Simulation summary

A self-trapped hole polaron in indium monosulfide [#160] was studied in r2SCAN+rVV10 (remark: no self-trapped carrier was found), where its polaron self-trapping energy equals 0.00 eV.

A self-trapped electron polaron in rock-salt rubidium hydride [#225] was studied in r2SCAN+rVV10 (remark: no self-trapped carrier was found), where its polaron self-trapping energy equals 0.00 eV.

Within r2SCAN+rVV10, a self-trapped hole polaron in AgMg₂AlSe₄ [#121] is found to have a polaron self-trapping energy of 0.11 eV, an Et − Ev of 0.47 eV and a strain energy of the distorted lattice of 0.36 eV.

Within r²SCAN, a self-trapped hole polaron in Sr₆CaZr(BO₃)₆ [#148] is found to have a polaron self-trapping energy of 1.06 eV, an Et − Ev of 2.52 eV and a strain energy of the distorted lattice of 1.46 eV.

A self-trapped hole polaron in lanthanum silver oxysulfide [#129] was studied in r²SCAN (remark: The perfect crystal gains by a distortion that a defect or a carrier set off in another calculation, so it is probably unstable at 0 K, and these numbers are for the undistorted form; no self-trapped carrier was found), where its polaron self-trapping energy equals 0.00 eV.

A self-trapped hole polaron in CdGaSbS [#160] was studied in r2SCAN+rVV10 (remark: no self-trapped carrier was found), where its polaron self-trapping energy equals 0.00 eV.

A self-trapped hole polaron in SrSc₂F₈ [#12] was studied in r²SCAN, where its polaron self-trapping energy equals 1.87 eV, its Et − Ev equals 4.32 eV and its strain energy of the distorted lattice equals 2.45 eV.

Within r2SCAN+rVV10, a self-trapped electron polaron in TlAgTe [#62] (remark: no self-trapped carrier was found) is found to have a polaron self-trapping energy of 0.00 eV.

A self-trapped electron polaron in Cs₂Ni₃S₄ [#194] was studied in r2SCAN+rVV10 (remark: no self-trapped carrier was found), where its polaron self-trapping energy equals 0.00 eV.

A self-trapped electron in Ag2BeSiS4 [I-4] was studied in r²SCAN (remark: no self-trapped carrier was found), where its polaron self-trapping energy equals 0.00 eV.

Within r2SCAN+rVV10, a self-trapped hole polaron in 2H-tungsten disulphide [#194] (remark: no self-trapped carrier was found) is found to have a polaron self-trapping energy of 0.00 eV.

A self-trapped electron polaron in V₂O₃(SeO₄)₂ [#15] was studied in r²SCAN, where its polaron self-trapping energy equals 0.50 eV, its depth of the level below the bottom of the conduction band equals 1.19 eV, its strain energy of the distorted lattice equals 0.69 eV and its barrier height for site-to-site hopping equals 0.19 eV.